DFT results

## Al$_2$Ga$_2$B$_3$P$_7$ (I$\bar{4}$m2, No. 119), using the Ga$_2$Al$_2$B$_3$As$_7$ cell parameters
HSE06 results
calculated band gap: 1.74 eV

## Mg$_2$RbCsAs$_2$ (P4mm, No. 99)
PET-OMAD-S (machine-learned potential) results
remark: without LO-TO splitting
highest phonon wavenumber at q = 0 (without LO–TO splitting): 281 1/cm

## MgBaGe (Pnma, No. 62)
r²SCAN results
unit-cell parameter a: 8.223 angstrom
lattice parameter b: 4.772 angstrom
mass per unit volume: 4.560 g/cm3
mean nearest-neighbour (NN) spacing: 3.031 angstrom
experiment: MgBaGe (anti-PbFCl type, P4/nmm): density = 4.54 g/cm³ (directly measured density)

## L12 PtNi3 (Pm-3m), +2% biaxial strain in the (110) plane, other dimensions held
PBEsol results
softest optical mode frequency at q = 0 (negative if unstable): 144.4 1/cm

## In$_2$AgNi (P$\bar{3}$m1, No. 164)
PBEsol+DMFT results
largest screened d-shell local moment in the paramagnetic phase: 0.041 μB
maximum instantaneous local moment of a d shell: 0.944 μB
quasiparticle mass enhancement 1/Z: 1.110

## Ca3Be2Cu2As4 (P-3m1)
PET-OMAD-S (machine-learned potential) results
softest optical mode frequency at q = 0 (negative if unstable): 54.62 1/cm

## BeZn3Te4 (P-4m2), -1.2% biaxial strain in the (100) plane
DD-RSH-CAM+SOC results
calculated band gap: 2.53 eV

## Al$_3$P$_2$As (Imm2, No. 44)
PET-MAD-S 1.6 (machine-learned potential) results
V/N: 21.3 Å³/atom

## Al$_2$Y$_6$O (Fm$\bar{3}$m, No. 225)
LAK results
V/N: 25.1 Å³/atom

## ScBaP (P4/nmm, No. 129)
HSE06 results
electronic density of states near the Fermi level (within about 0.4 eV): 0.581 states/eV per atom

## Zn$_2$PdNiAs$_2$ (P$\bar{4}$m2, No. 115), +0.75% uniaxial strain parallel to [100]
PBEsol results
softest optical mode frequency at q = 0 (negative if unstable): 68.43 1/cm

## ditungsten boride (I4/mcm, No. 140), -0.75% (110) biaxial strain
PBEsol results
remark: without LO-TO splitting
highest phonon wavenumber at q = 0 (without LO–TO splitting): 602 1/cm

## HgCdMgS$_3$ (Cm, No. 8)
PET-OMAD-S (machine-learned potential) results
ΔE$_f$: -0.74 eV per atom

## Zr$_3$Y (Pmm2, No. 25)
PBEsol results
calculated band gap: 0.00 eV

## AgPdO$_2$ (Pmmm, No. 47), -2% (001) biaxial strain
MACE-MPA-0 (machine-learned potential) results
remark: without LO-TO splitting
highest phonon wavenumber at q = 0 (without LO–TO splitting): 484 1/cm

## SnReS3Se (P3m1)
vdW-DF-cx results
electronic density of states near the Fermi level (within about 0.2 eV): 0.405 states/eV per atom

## Sc$_2$SeS$_2$ (Fdd2, No. 43)
vdW-DF3-opt2 results
calculated band gap: 0.67 eV

## NiPt2Ag3Bi6 (R-3)
PBEsol results
polycrystalline longitudinal elastic wave velocity v$_l$: 3.138 km/s
polycrystalline transverse sound velocity: 1.422 km/s
Θ$_D$ (elastic): 167.2 K

## Mg$_2$K$_3$F$_7$ (I4/mmm, No. 139)
r²SCAN+D3(BJ)-ATM results
electron effective mass m*: 0.61 mₑ

## scandium niobate (Cmc2$_1$, No. 36), biaxially strained by +2.4% in the (001) plane, cell otherwise fixed
AM05 results
total energy per atom referenced to zero strain: 14.12 meV atom⁻¹
mean in-plane stress σ$_∥$ (positive = tensile): 7.003 GPa

## LaAgMgAl4 (P4/mmm)
SOGGA results
remark: without LO-TO splitting
highest phonon wavenumber at q = 0 (without LO–TO splitting): 297 1/cm

## GaAlCaPo$_4$ (I222, No. 23)
r²SCAN results
electron effective mass m*: 0.21 mₑ

## Sc$_2$CS (R3m, No. 160)
PBEsol results
ΔE$_f$: -1.33 eV per atom

## InAsS (P2$_1$/m, No. 11)
PET-OMAD-S (machine-learned potential) results
G$_{VRH}$: 30.54 GPa
E$_{VRH}$: 78.29 GPa
ν$_H$: 0.282
polycrystalline longitudinal elastic wave velocity v$_l$: 4.183 km/s
polycrystalline transverse sound velocity: 2.305 km/s
Θ$_D$ (elastic): 275.7 K

## VCu$_2$BaS$_4$ (I222, No. 23)
HSE06 results
net magnetic moment μ: 0.12 Bohr magnetons per atom

## HfSc$_2$Mg (Cmmm, No. 65)
HSE06 results
calculated band gap: 0.00 eV

## InAl4N2P3 (R3m), +2% biaxial strain in the (10-10) plane
r²SCAN+rVV10 results
V/N: 17.6 Å³/atom

## CdLiCsS$_2$ (P3m1, No. 156)
r²SCAN results
ΔE$_f$: -1.21 eV per atom

## Ag$_5$Y (F$\bar{4}$3m, No. 216)
HSE06 results
V/N: 19.9 Å³/atom

## VZrHf$_2$N$_4$ (Pmm2, No. 25), using the Hf$_2$ZrTaN$_4$ cell parameters
HISS results
electronic density of states near the Fermi level (within about 0.2 eV): 0.330 states/eV per atom

## Bi$_2$Pt$_2$Pd (R$\bar{3}$m, No. 166), -1% (0001) biaxial strain
SevenNet-0 (machine-learned potential) results
total energy per atom referenced to zero strain: 1.554 meV atom⁻¹
mean in-plane stress σ$_∥$ (positive = tensile): -1.150 GPa

## InNaRb$_2$I$_2$Cl$_2$ (P2/m, No. 10)
WC results
V/N: 37.4 Å³/atom